r2SCAN predicts that Yb2MoN4 in Pnma has a total magnetic moment per atom of 0.21 Bohr magnetons per atom.